Computed values

According to optB86b-vdW, Ca2CuO4 (space group I4/mmm) has a DOS near EF (about ±0.2 eV) of 0.454 states/eV per atom.

According to vdW-DF3-opt2, L12 Ir3V has a DOS near EF (about ±0.2 eV) of 0.562 states/eV per atom, an average band velocity magnitude at EF of 4.723 10⁵ m/s and a ΔE (vs. P63/mmc phase) of 23.16 meV atom⁻¹.

At the vdW-DF2 level, F4N2Ta (space group P-1) (remark: doubtful: the cell's symmetry or starting geometry may have kept it from a lower structure) shows a DOS near EF (about ±0.2 eV) of 0.699 states/eV per atom.

At the BEEF-vdW level, A15 PdTi3 (remark: doubtful: the average over energy may be far from the value at the Fermi level itself, and can even change the other way) shows a DOS near EF (about ±0.2 eV) of 1.412 states/eV per atom.

According to revTPSS, Pt3Ti (space group I4/mmm) (lattice fixed to that of TiAl3) has a DOS near EF (about ±0.2 eV) of 0.625 states/eV per atom and an average band velocity magnitude at EF of 3.525 10⁵ m/s.

At the EV93 level, C2Hf2NTa (space group I4mm) shows a DOS near EF (about ±0.2 eV) of 0.253 states/eV per atom, a direction-averaged Drude plasma frequency of 6.299 eV, an intraband plasma frequency ωp (E ∥ ab) of 7.026 eV, a Drude plasma frequency for light polarized along c of 4.506 eV, a directionally averaged resistivity–mean free path product of 10.63 10⁻¹⁶ Ω m² and a product of resistivity and electron mean free path in the ab plane of 8.832 10⁻¹⁶ Ω m².

According to LDA, rock salt CCr (under biaxial strain of +0.8% in the (110) plane) has a DOS near EF (about ±0.2 eV) of 1.050 states/eV per atom, an average band velocity magnitude at EF of 3.175 10⁵ m/s and a highest spin moment of any atom of 0.000 Bohr magnetons.

According to r²SCAN, CoGa5La (space group P4/mmm) has a DOS near EF (about ±0.2 eV) of 0.319 states/eV per atom.

At the LAK level, HfRu2Sb2Zr (space group P-4m2) shows a DOS near EF (about ±0.2 eV) of 1.274 states/eV per atom.

At the LDA level, Ag2Se (space group Cmcm) shows a DOS near EF (about ±0.2 eV) of 0.169 states/eV per atom.

At the PBEsol level, Co3N (space group P-6m2) shows a DOS near EF (about ±0.2 eV) of 0.767 states/eV per atom, an average band velocity magnitude at EF of 2.357 10⁵ m/s, a spin polarization near EF of -63.71 % and a highest spin moment of any atom of 1.914 Bohr magnetons.

According to r²SCAN, L10 GaTi has a DOS near EF (about ±0.2 eV) of 0.622 states/eV per atom and an average band velocity magnitude at EF of 4.674 10⁵ m/s.

According to r2SCAN+rVV10, Cu2NiSn4 (space group C2/m) has a DOS near EF (about ±0.2 eV) of 0.323 states/eV per atom.

According to r2SCAN+rVV10, Be2LiNaSb2 (space group P-3m1) (lattice fixed to that of NaLiBe2As2) has a DOS near EF (about ±0.2 eV) of 0.116 states/eV per atom.

At the v2-sregTM level, GaO4Sr2 (space group I4/mmm) (lattice fixed to that of Sr2AlO4) (remark: doubtful: the average over energy may be far from the value at the Fermi level itself, and can even change the other way) shows a DOS near EF (about ±0.2 eV) of 1.356 states/eV per atom.

According to LDA (VWN), L12-ordered Au3Cu ([111] axis strained uniaxially by -3%) (remark: doubtful) has a DOS near EF (about ±0.2 eV) of 0.298 states/eV per atom and an average band velocity magnitude at EF of 8.751 10⁵ m/s.

At the HSE12 level, AlCaCu2 (space group R-3m) shows a DOS near EF (about ±0.2 eV) of 0.325 states/eV per atom and an average band velocity magnitude at EF of 9.529 10⁵ m/s.

According to HSE06, AlSc2Si2 (space group Immm) has a DOS near EF (about ±0.2 eV) of 0.360 states/eV per atom.

According to PBEsol, CuGaSn (space group F-43m) has a DOS near EF (about ±0.2 eV) of 0.357 states/eV per atom, an average band velocity magnitude at EF of 11.59 10⁵ m/s, a G_VRH of 22.71 GPa, an isotropic Young's modulus in the Voigt–Reuss–Hill (VRH) scheme of 62.24 GPa, an elastic tensor component C11 of 112.5 GPa and an elastic tensor component C12 of 63.63 GPa.

At the HSE06 level, Zn3Zr (space group Pm-3m) shows a DOS near EF (about ±0.2 eV) of 0.535 states/eV per atom and an average band velocity magnitude at EF of 5.364 10⁵ m/s.

According to LDA, CGaW2 (space group R3m) (lattice fixed to that of V2GaC) has a DOS near EF (about ±0.2 eV) of 0.502 states/eV per atom and an average band velocity magnitude at EF of 4.443 10⁵ m/s.

At the PBEsol level, NbNi2TiZn2 (space group P-3m1) ([1-100] axis strained uniaxially by -1%) shows a DOS near EF (about ±0.2 eV) of 0.428 states/eV per atom, a strain-induced change in total energy of 1.058 meV atom⁻¹ and a σ_uniaxial (tensile > 0) of -2.534 GPa.

At the LDA level, Mg2PtSi2 (space group P4/mbm) shows a DOS near EF (about ±0.2 eV) of 0.276 states/eV per atom.

According to HSE06, AgAu2CoIn (space group P3m1) has a DOS near EF (about ±0.2 eV) of 0.276 states/eV per atom, a spin polarization near EF of -9.26 % and a highest spin moment of any atom of 2.045 Bohr magnetons.